HfO2:(Sc,H) in the polar Pca2₁ phase, 3.12% cation-site Sc and 1.56% anion-site H, no applied stress, one quasirandom Hf31ScO63H supercell, lowest-energy route found for polarity inversion of 32 f.u., path unconstrained by DFT (PBEsol) (remark: not checked against measurements) => ferroelectric switching energy barrier 58.4 meV per formula unit
m-HfO2, Ti–O defect pair (Ti_{Hf}–O_{i}), charge -1, spin 1/2, about C1 symmetry, nucleus: O with 3 Hf at 2.04 to 2.15 Å, 2.53 Å from the atom with the most spin by r2SCAN on HSE06 geometries (remark: this charge is never the stable one; in a test radical the isotropic part was over 25% off the all-electron value) => isotropic part of the ¹⁷O hyperfine tensor -9.59 MHz, A_dip(¹⁷O) (A∥ = A_iso + 2A_dip) -6.71 MHz
cubic Ta (#229), random substitution of tantalum by tin, 6.0 defects per 100 lattice sites by DFT (PBEsol) => minimum interatomic distance r_min for Sn-Sn pairs 3.08 Å, minimum interatomic distance r_min for Sn-Ta pairs 2.82 Å, minimum interatomic distance r_min for Ta-Ta pairs 2.72 Å
CH2C(O)O* → CHC(O)O* + H* on Pt(111) by r2SCAN+rVV10//rev-vdW-DF2 (remark: the same calculation in rev-vdW-DF2 missed its lab check) => activation barrier relative to the adsorbed reactant 0.72 eV
NH/TiN(111) (1 ML, bulk-continuation N sites), F atom (bonded to Ti of the surface; accepting an H bond from N; one of 2 alike) of reacted F2 (split into 2 × F (on Ti)), areal coverage of 1.08 per square nanometer by RPBE ΔSCF on r2SCAN+rVV10 geometries (remark: its lab check passed, but had no case like this; an idealized termination; other products may be lower) => F 1s core-level binding energy (CLBE, Fermi-level reference, aligned to one measured peak) 683.76 eV
wurtzite BeO (#186), K dopant on a Be site (KBe) by r2SCAN with HSE06 band edges + a polaron self-interaction correction (remark: this method missed its lab check on levels) => E_ZPL (electron capture, initial charge 0) 6.90 eV, lattice relaxation energy for electron capture by the 0 charge state 1.43 eV, mean energy of the phonons coupled to electron capture by a center of charge 0 101 meV, lower bound on the HR factor for electron capture at charge 0 14.1, classical ΔEb for nonradiative electron capture at charge 0 5.26 eV, PL band width W(300 K) for electron capture by the 0 state 0.91 eV
V_O defect in the vicinity of the polar-face 4H-SiC/nitrided SiO2 interface, 5.4 Å inside amorphous SiO2 from interface 2 between nitrided SiO2 and the (000-1) C face of 4H-SiC, 2-fold Si-coordinated site by HISS (remark: one site in one model; the carrier is trapped on other atoms nearby; its rebonding leaves an atom further out short of a bond; the same calculation in HSE06 missed its lab check) => thermodynamic transition level ε(+1/0) relative to the 4H-SiC valence band maximum 2.12 eV
VSi2 (P6222), interstitial O, most stable site, O taken from H2O with release of H2 by PBEsol on rescaled r2SCAN geometries (remark: not checked against measurements) => solution energy without ZPE correction 2.75 eV, E_sol incl. r2SCAN ZPE 2.56 eV
amorphous In-Ga oxide (In:Ga = 1:2), In atom (bonded to 6 O; 2.79 Å from the defect) at interstitial H (charge +1; as a hydroxyl; nearest metals Ga at 2.3 Å, Ga at 2.5 Å, Ga at 2.6 Å, In at 2.8 Å and In at 2.9 Å) by LAK on r2SCAN geometries (remark: such values missed their lab check, which had only other elements; a learned potential made the glass) => ¹¹⁵In quadrupolar coupling constant C_Q -125 MHz
hexagonal MoP (#187), vacancy-mediated Ge diffusion, occupying the Mo lattice site, associated with a missing Mo atom by PBEsol on r2SCAN geometries (remark: not checked against measurements; a structure wasn't relaxed in its final electronic state) => vacancy–solute binding energy, positive for attraction 0.29 eV
the aqueous equilibrium [Bi(C4H4O6)(H2O)5]⁺ ⇌ [Bi(C4H3O6)(H2O)3] + 2 H2O + H⁺, ligand, in any protonation state: L-tartrate by ωB97M-V/C-PCM//B3LYP-D4 with no outer waters and a literature proton hydration energy (remark: the same calculation in ωB97M-V/SMD missed its lab check) => dissociation constant (pKa, 25 °C) -3.0
hexagonal Pd2Si (#189), Sn dopant on a Si site (SnSi), most stable of the symmetry-inequivalent sites, chemical-potential limits from the pure elements or the onset of spontaneous vacancies, other compounds neglected by optB86b-vdW on r2SCAN geometries (remark: not checked against measurements) => Sn impurity formation energy in the Pd-rich limit, referenced to bulk Sn -1.54 eV, Sn impurity formation energy in the Si-rich limit, referenced to bulk Sn 0.48 eV
orthorhombic Sb2Se3 (#62), Rh dopant on a Sb site (RhSb), Wyckoff position 4c, coordinated by 5 Se at an average distance of 2.84 Å by r2SCAN+rVV10 (remark: the spin is unsure; a lower state may be missing) => number of unpaired electrons in the +1 charge state 1
orthorhombic IrSi (#62), In hopping between interstitial positions, c > a > b by RPBE on r2SCAN geometries (remark: not checked against measurements) => diffusion barrier along [010] 2.03 eV, migration barrier in all three dimensions 2.52 eV, solution energy at the highest saddle point, relative to bulk In 4.82 eV
adsorbed Ti monomer on Co(0001) stretched biaxially by 1.5% by RPBE => d_min(adatom–Co) at the saddle point of the lowest-energy hopping path 2.25 Å, adatom height at the transition state of the easiest hop, relative to the clean surface's outermost atom 1.75 Å, atoms-in-molecules (AIM) charge at the saddle point of the minimum-barrier hop 0.92 e, abs(μ_spin) on the adatom (Hirshfeld, easiest-hop saddle) 1.27 μB
the reaction SiN(CH3)2* → N(CH3)2* + Si* on Ru/Si-terminated CsCl-type RuSi(110) precovered with 6.2 C per nm², 0.97 nm² cell by harmonic transition-state theory on RPBE//rev-vdW-DF2 (remark: the surface itself rearranges; the layer rearranges into a higher form than its reference, and a lower one may exist; an adsorbed state may be short-lived; the saddle has no imaginary mode on a rigid slab; may include a further rebuilding of the surface; the barrier may be too low, as DFT didn't follow the whole path; the saddle is mainly another motion than the bond's breaking) => decadic logarithm of the forward rate coefficient in s⁻¹ at 200 °C 5.0, decadic logarithm of the forward rate coefficient in s⁻¹ at 300 °C 6.3, decadic logarithm of the forward rate coefficient in s⁻¹ at 400 °C 7.2
beta-Ga2O3 (#12), Ti–vacancy defect pair (TiGa–VGa), charge +1, spin 1/2, on the Ga site with 4 O at a mean 1.84 Å and the Ga site with 4 O at a mean 1.84 Å, about C2 symmetry, nucleus: O with 4 Ga at 1.88 to 2.09 Å, 2.79 Å from the atom with the most spin, mean of 2 alike by DD-PBE0 on HSE06 geometries (remark: the ground state is unsure; may be spin-contaminated) => isotropic part of the ¹⁷O hyperfine tensor -3.03 MHz, A_dip(¹⁷O) (A∥ = A_iso + 2A_dip) -3.70 MHz, CQ(¹⁷O) -2.32 MHz, spin density integrated over the atom's Voronoi cell 0.018 electrons
Ru (P63/mmc), Al-Ti pair (Al on Ru's site and Ti on Ru's site), 96-site supercell, 5.05 Å apart, on lattice sites 5.06 Å apart, sharing 1 host neighbour by DFT (r2SCAN) (remark: this method missed its lab check on indium's pairs in Cu and Ag) => binding energy (positive for attraction) 0.043 eV
hexagonal Re (#194), substitutional Mn solute on the Re site at the (0001) deformation fault (I2) by DFT (r2SCAN) (remark: this method missed its lab check) => change in fault energy per 1% of sites, estimated for a dilute random solid solution -7.3 mJ/m²
InAlP2 (P-4m2), Sb on Al's site by DD-RSH-CAM => highest stable defect charge state 2 e, lowest stable charge state -1 e
alpha-CaF2, O–F defect pair (O_{F}–F_{i}), lowest-energy configuration for each charge state by DFT (r2SCAN) (remark: the spin is unsure; not checked against measurements) => relaxation volume ΔV_rel of the 0 charge state 8.7 Å3, formation energy sensitivity to equibiaxial tensile strain in the (001) plane for the defect with charge 0, ∂E_form/∂ε -70 meV/%, strain sensitivity of the defect formation energy under [110] uniaxial tensile stress, signed minimum over orientations (q = 0) -32 meV/%, highest slope of formation energy vs. tensile strain among defect orientations, uniaxial stress along [110], charge 0 -5 meV/%
β-Si3N4 (P63/m), Si on N's site next to Si on N's site, charge -1, spin 1/2, on the N site with 3 Si at a mean 1.73 Å and the N site with 3 Si at a mean 1.73 Å, about C1 symmetry by PBEsol on HSE06 geometries (remark: this charge is never the stable one) => sum of N atomic spin populations 0.40 electrons, sum of Si atomic spin populations 0.60 electrons
(110) cubic PdCu surface (#221), bulk cleaved between layers separated by 2.11 Å, 16.9 Å slab with Cu and Pd in each outermost layer, after relaxation in the 1×1 cell, Cu lying 2.08 Å inward of the outermost atom by DFT (r2SCAN) => z − z_bulk (z along the outward surface normal) 0.01 Å, in-plane shift Δr∥ from the bulk lattice site 0.00 Å, QTAIM atomic charge 0.28 e, shortest Cu-Pd interatomic distance 2.561 Å
Si0.5Ge0.5(100) with Si-bonded OH and Ge-bonded H on each dimer, placed on alternate sides of the row, recoil ejection of GeH from the surface, kick along the outward surface normal applied to GeH as a unit, 2 Ge-Ge and 1 Ge-Si surface bonds, Ge 2.09 Å beneath the topmost atom, 1.22 nm² supercell, T = 0 K by RPBE on r2SCAN geometries (remark: not checked against measurements) => energy cost of removing a neutral GeH group with both fragment and surface held rigid 4.90 eV